Simulation summary

Al1 N1 Ti2 [P63/mmc], vacancy-assisted lanthanum migration, replacing aluminum, with an aluminum-site vacancy as its partner; r²SCAN; QTAIM charge of La in the ground-state configuration: 0.17 e; m_La, lowest-energy state: 0 μ_B; defect-induced volume change upon relaxation, lowest-energy state: 10.9 Å3; minimum La-Ti distance in the ground state: 2.55 angstrom; minimum La-Al distance in the ground state: 2.97 angstrom
non-crystalline In-Ga oxide of metal composition In:Ga = 1:5, Ga atom (bonded to 5 O; 2.53 Å from the defect) at an O vacancy (charge 0; the missing O was bonded to 1 In and 2 Ga; nearest metals In at 1.4 Å, Ga at 1.5 Å, Ga at 2.5 Å, In at 3.4 Å and Ga at 3.6 Å); r²SCAN (remark: not checked against measurements; a learned potential made the glass; with the core hole its sign may differ); initial-state contribution to the Ga 1s binding energy shift from the average over Ga atoms in the defect-free film: 0.48 eV; initial-state Ga 1s core-level binding energy shift relative to the same atom in the defect-free structure: 0.31 eV
boundary diffusion of Mn in hcp Ru along the (11-21)[1-100] symmetric tilt boundary; r²SCAN (remark: this method missed its lab check); migration energy of the Mn–vacancy pair on Ru sites along [1-100]: 1.39 eV; migration energy of the Mn–vacancy pair on Ru sites along [11-2-6]: 1.39 eV
SiH3CH3(a) → SiH2CH3(a) + H(a) on Si-terminated NbSi2(10-12) predosed to a coverage of 5.2 I atoms/nm², A = 1.53 nm²; optB88-vdW//rev-vdW-DF2 (remark: the same calculation in rev-vdW-DF2 missed its lab check on clean surfaces' barriers; the layer rearranges into a higher form than its reference, and a lower one may exist; the surface itself rearranges); reverse activation barrier from the separately adsorbed products: 0.49 eV
interstitial H near the interface of HfO2 on Si(001), 0.1 Å into the amorphous HfO2 from interface 2, the lower (001) face of Si against HfO2, bonded to 1 O at charge +1, bonded to 1 H at charge -1, Fermi level at the VBM of Si, against H2 molecules; HSE (remark: one site in one model; the defect moves or rebonds away from this site; its depth differs with its charge; not checked against measurements); formation energy (q = -1): 1.30 eV
β-Ga2O3, cadmium-for-gallium substitution, on Ga bonded to 6 O at 2.00 Å on average, magnetization 2 μB per cell at charge +1 and 1 μB per cell at charge 0; HSE; generalized coordinate change ΔQ, charge states +1/0: 1.65 amu^½ Å; peak atomic displacement for the +1/0 charge-state pair: 0.09 angstrom
H-containing amorphous SiBCN (8 at.% H, simulated as Si28B24N54C8H10), reaction Si-N + HBr → Si-Br + H-N of one molecule with one Si-N bond, at one 1.67 Å bond picked as typical, with the attacked Si bonded to 3 N and 1 C, and the leaving N to 3 Si at angles of 124° and 140° to the bond, with the molecule beside it, before it reacts; r2SCAN+rVV10 (remark: the glass is a bond-switching model; other bonds change too); r(Si_attacked–N_leaving): 1.65 angstrom; distance between the attacked Si and the Br of the molecule: 2.32 angstrom; distance between the Br of the molecule and the transferred H: 1.47 angstrom; leaving N–transferred H separation: 2.58 angstrom
tetragonal rutile SnO2, osmium-for-tin substitution, charge +1, spin 3/2, about D2h symmetry, nucleus: O with 1 Os at 1.98 Å and 2 Sn at 2.12 Å, 1.98 Å from the atom with the most spin, mean of 2 alike; HSE; ¹⁷O A-tensor eigenvalue of smallest magnitude: 0.23 MHz; ¹⁷O HFC principal value Aii (second largest in magnitude): 4.84 MHz; principal component of A(¹⁷O) with the largest absolute value: -8.90 MHz; core contribution to the ¹⁷O Fermi contact term: 3.82 MHz
Al4 As1 Sb3 [P-43m], rhenium-for-aluminum substitution, chemically ordered alloy; HSE (remark: spin-orbit coupling matters here, and is left out; less sure for a partly filled d or f shell); (+/0) thermodynamic transition level above the valence band edge: 0.35 eV; (+/0) thermodynamic transition level below the conduction band edge: 1.07 eV; (0/-) thermodynamic transition level above the valence band edge: 1.21 eV; (0/-) thermodynamic transition level below the conduction band edge: 0.22 eV
a-In–Ga–Zn–O with cation ratio In:Ga:Zn = 2:1:2, O atom (bonded to 1 In, 1 Ga and 1 Zn; to 1 In, 1 Ga and 2 Zn without the defect; 2.48 Å from the defect) at an O vacancy holding one H (charge -1; as H on metal; the missing O was bonded to 1 In, 1 Ga and 1 Zn; nearest metals Ga at 1.5 Å, Zn at 1.9 Å, In at 2.0 Å, Zn at 3.4 Å and Zn at 3.7 Å); r²SCAN (remark: such values missed their lab check; a learned potential made the glass; it may ionize in a larger cell; metals trap two of the electrons, and in HSE06 such forms are almost never as stable as charge +1); ¹⁷O QCC (C_Q): 4.20 MHz; quadrupolar asymmetry: 0.35
reaction TiCpCl3* → TiCl3* + (Cp)* on Al-terminated γ-TiAl(110) precovered with 3.7 CH3CH(CH2)CH3 per nm², A = 1.37 nm²; optB88-vdW//rev-vdW-DF2 (remark: the same calculation in rev-vdW-DF2 missed its lab check on clean surfaces' barriers; the surface itself rearranges; the layer rearranges into a higher form than its reference, and a lower one may exist; may include a further rebuilding of the surface; no saddle, and the path may rise further); top of the proposed energy profile, referenced to the adsorbed reactant: 1.75 eV; highest energy on the proposed pathway, relative to the vapor-phase reactant: 1.01 eV
H3PO4-mediated hydrolysis of the Si-O bond in the Si(CF3)(OH)2-OSiH3 cluster (low-k film or silane monolayer model) in aqueous solution, 3 additional explicit H₂O, etchant at 1 mol L⁻¹, associative reaction path; ωB97M-V/SMD//B3LYP-D4 (remark: this method missed its lab check); Gibbs free energy of association of the separated reactants into the reactant complex at 25 °C: 13.8 kJ mol⁻¹; ΔG_TS1 relative to the sum of the isolated reactants (Si–O bond making, T = 25 °C): 39.1 kJ mol⁻¹; G(first intermediate, adduct) − G(separated reactants) at 25 °C: 38.4 kJ mol⁻¹; Gibbs free energy of TS2 (2 H transfers) relative to the separated reactants at 25 °C: 54.1 kJ mol⁻¹; ΔG of the second intermediate vs. separated reactants (adduct, 25 °C): 42.6 kJ mol⁻¹; ΔG‡ for H transfer via TS3 measured from the separated reactants at 25 °C: 53.5 kJ mol⁻¹